Calculations on an ordered monolayer of the carboxylic acid C12H25NO2 (R-COOH → RCOO* + ½ H2, R = 11-aminoundecyl) on clean platinum (111) surface (molecules packed at 5 per nm², 1 to a cell) with optB88-vdW on rev-vdW-DF2 geometries (remark: not checked against measurements; noisy by about 0.05 eV) yield a work function of the uncoated surface of 5.99 eV.
With B2GP-PLYP-D3(BJ)//ωB97X-D3(BJ), we obtain for the gas-phase dissociative ionization SeH(hmds) + e⁻ → SeH + hmds⁺ (rearranged) + 2 e⁻ (hmds: bis(trimethylsilyl)amido) (remark: not checked against measurements) a thermochemical threshold energy at 0 K of 8.14 eV.
With HSE06 hybrid DFT, we obtain for a substitutional Si impurity at the Se site in orthorhombic Sb2Se3 (Wyckoff 4c, CN = 3 (Sb), d_avg = 2.87 Å) a distance from the Si atom to its nearest neighbour, Sb (charge -2) of 2.65 Å and a displacement of the Si atom from the lattice site (charge -2) of 0.21 Å.
Calculations on a substitutional B impurity at the Mo site in 2H-MoTe2 (space group #194) with r2SCAN+rVV10 with HSE06 band edges (remark: a charge may not be stable; a lower state may be missing; this method missed its lab check) yield a lowest stable charge of -2 e.